First-principles data

Formula & System & Method & Interatomic distance R(Hf-Cl) of the cleaving bond [Å] & Mayer bond order (MBO) of the Hf–Cl bond being broken & Interatomic distance R(H-O) of the cleaving bond [Å] & Mayer bond order (MBO) of the H–O bond being broken & Interatomic distance R(Hf-O) of the incipient bond [Å] & Mayer bond order (MBO) of the Hf–O bond being formed \\
\hline
Hf(CH3O)Cl3 + CH3OH → Hf(CH3O)2Cl2 + HCl protolysis transition state in the gas phase & singlet pathway & ωB97X-D3(BJ) & 2.86 & 0.32 & 1.51 & 0.15 & 2.00 & 0.82 \\